Simulation summary

Within r2SCAN, tetragonal zinc orthostannate (P4122, tetragonal) is found to have a net magnetic moment μ of 0.00 μB per atom.
hexagonal Hg3Na (P63/mmc, hexagonal) was studied in PBEsol, where its net magnetic moment μ equals 0.00 μB per atom.
Within r2SCAN, hexagonal In2K (P6/mmm, hexagonal) is found to have a net magnetic moment μ of 0.00 μB per atom.
rock-salt RbCl (Fm-3m) was studied in HSE06, where its net magnetic moment μ equals 0.00 μB per atom.
orthorhombic NbSr2N3 (Cmc21, orthorhombic) was studied in PBE, where its net magnetic moment μ equals 0.00 μB per atom.
ScInPb6 (Fm-3m) was studied in r2SCAN+rVV10, where its net magnetic moment μ equals 0.00 μB per atom.
orthorhombic germylene (Pnma, orthorhombic) was studied in r2SCAN+rVV10, where its net magnetic moment μ equals 0.00 μB per atom.
Within r2SCAN, rhombohedral TaCuCl6 (R-3, rhombohedral) is found to have a net magnetic moment μ of 0.00 μB per atom.
rhombohedral lutetium oxychloride (R-3m, rhombohedral) was studied in optB86b-vdW, where its net magnetic moment μ equals 0.00 μB per atom.
Within r2SCAN, tetragonal Mn3Sb2 (P42/nmc, tetragonal) is found to have a net magnetic moment μ of 0.00 μB per atom.
Within r2SCAN+rVV10, tetragonal Bi3PtNi2Sc3 (I-4m2, tetragonal) is found to have a net magnetic moment μ of 0.00 μB per atom.
Within HSE06, monoclinic CuBaSbSe3 (Cc, monoclinic) is found to have a net magnetic moment μ of 0.00 μB per atom.
Within r2SCAN+rVV10, ScSeI (Pmmn) is found to have a net magnetic moment μ of 0.00 μB per atom.
Within HSE06, monoclinic NaSbSe2 (C2/c, monoclinic) is found to have a net magnetic moment μ of 0.00 μB per atom.
hexagonal BiPdBa (P63/mmc, hexagonal) was studied in r2SCAN+rVV10, where its net magnetic moment μ equals 0.00 μB per atom.
Cs2SbCl6 (I41/amd) was studied in HSE06, where its net magnetic moment μ equals 0.00 μB per atom.
orthorhombic PbGe2Se3 (Ama2, orthorhombic) was studied in r2SCAN+rVV10, where its net magnetic moment μ equals 0.00 μB per atom.
Within r2SCAN, orthorhombic CuPtSi (Pnma, orthorhombic) is found to have a net magnetic moment μ of 0.00 μB per atom.
Within r2SCAN+rVV10, rhombohedral SnMgSe2 (R-3m, rhombohedral) is found to have a net magnetic moment μ of 0.00 μB per atom.
Within r2SCAN+rVV10, monoclinic TlSbP2Se6 (Pc, monoclinic) is found to have a net magnetic moment μ of 0.00 μB per atom.
Within r2SCAN, hexagonal nickel nitride (P6322, hexagonal) is found to have a net magnetic moment μ of 0.00 μB per atom.
Within r2SCAN, SrTl2P2 (R-3m) is found to have a net magnetic moment μ of 0.00 μB per atom.
hexagonal Al3CuMg2 (P63/mmc, hexagonal) was studied in r2SCAN, where its net magnetic moment μ equals 0.00 μB per atom.
half-Heusler CdLiSb was studied in r2SCAN, where its net magnetic moment μ equals 0.00 μB per atom.